reaction H2* → 2 H* on Ru(0001) precovered with 1.3 dmpd per nm², 1.59 nm² cell, dmpd: 2,4-dimethylpentadienyl by rev-vdW-DF2 => length of the breaking H-H bond at the TS 1.10 Å, absolute value of the transition-state imaginary frequency, frozen slab 617 1/cm, net QTAIM charge on the adsorbate in the transition state -0.14 e, zero-point energy contribution to the forward activation barrier -0.05 eV
gas-phase reaction HfBr4 + NH3 → HfBr3(NH2) + HBr by ωB97M(2)//PBE0-D3(BJ) (remark: not checked against measurements) => heat of reaction at 298 K (ΔH, negative if exothermic) 77.4 kJ/mol
gas-phase dissociative ionization e⁻ + TiCl(OEt) → TiCl⁺ + OEt + 2 e⁻ by CCSD(T)//ωB97X-D3(BJ) (remark: not checked against measurements; a structure keeps a stray imaginary mode) => thermodynamic energy threshold E_thr at 0 K 12.13 eV
a free-standing (110) film of 8 cation layers cut from monoclinic (P21/c) ZrO2, with 1 NH3 taken up on each face per 39 Å² cell by r²SCAN+rVV10 (remark: not checked against measurements) => layer-resolved ECoN averaged over both slab faces, cation layer 1 from the surface 5.7, layer-resolved ECoN averaged over both slab faces, cation layer 2 from the surface 6.5, layer-resolved ECoN averaged over both slab faces, cation layer 3 from the surface 6.7, layer-resolved ECoN averaged over both slab faces, cation layer 4 from the surface 6.7
gas-phase reaction Mo(acac)3 → Mo(CH3C(O)CHC(CH2)O)(acac)2 + H, acac: acetylacetonate by PBE0-D3(BJ) (remark: not checked against measurements) => ΔH_rxn at 298 K 344.6 kJ/mol, ΔS_rxn (298 K, 1 bar) 112 J/(mol K)
Cu2O(100) with 5.6 bridging OH per nm² (a model of copper's native oxide), full inhibitor layer of ethanol (bound by EtOH + OH* → C2H5O* + H2O), 1.43 nm² cell, 5.6 molecules per nm² by r²SCAN+rVV10 => mean oxygen-copper bond length to the surface 1.85 Å, average Bader partial charge of the largest surface-bound fragment of a molecule -0.61 e, change in the cell's dipole moment from the uninhibited surface (positive if its positive end points outward) 0.39 e Å
elementary step Al(C2H5)* + * → Al* + C2H5* on RhAl(110) (Al/Rh termination) by harmonic transition-state theory on rev-vdW-DF2 (remark: this method missed its lab check on barriers) => log₁₀ of the forward rate constant k_f (s⁻¹) at 200 °C -1.9, log₁₀ of the forward rate constant k_f (s⁻¹) at 300 °C 0.6, log₁₀ of the forward rate constant k_f (s⁻¹) at 400 °C 2.3, log10 of the backward rate constant in site⁻¹ s⁻¹ at 300 °C and unit coverages 8.5
gas-phase ion-pair formation e⁻ + MeSO3H → CH3SO2⁺ + OH⁻ + e⁻, parent molecule: methanesulfonic acid by r²SCAN-D4//ωB97X-D3(BJ) (remark: not checked against measurements) => thermodynamic energy threshold E_thr at 0 K 10.75 eV